| Compound | Space group | Theory | Result |
|---|---|---|---|
| Co2SiP5 | #12 | r2SCAN | mass density 4.32 g/cm3; energy relative to the most stable decomposition products 95 meV/atom; cohesion energy 4.26 eV/atom; density of states at the Fermi level 0.16 per eV per atom |
| TaFeSn | #216 | r2SCAN | mass density 10.89 g/cm3; energy relative to the most stable decomposition products 113 meV/atom; cohesion energy 5.24 eV/atom; density of states at the Fermi level 0.34 per eV per atom |
| Tl2W3O12 | #60 | r2SCAN+U | mass density 5.74 g/cm3; energy relative to the most stable decomposition products 73 meV/atom |
| CsKAl6O4N4 | C222 | r2SCAN | mass density 3.81 g/cm3; energy relative to the most stable decomposition products 154 meV/atom; cohesion energy 5.41 eV/atom |
| WSeS | Pc | vdW-DF3-opt2 | mass density 8.47 g/cm3; energy relative to the most stable decomposition products 2 meV/atom |
| Nb4Cu3Hg2 | #139 | r2SCAN | mass density 10.41 g/cm3; cohesion energy 4.06 eV/atom; density of states at the Fermi level 0.951 per eV per atom |
| CuTi27N21 | Cm | r2SCAN | mass density 5.25 g/cm3; cohesion energy 6.41 eV/atom; density of states at the Fermi level 0.476 per eV per atom |
| K2Y3Cu4Sn4 | #166 | r2SCAN+rVV10 | mass density 5.07 g/cm3; energy relative to the most stable decomposition products 68 meV/atom; cohesion energy 3.95 eV/atom; density of states at the Fermi level 0.47 per eV per atom |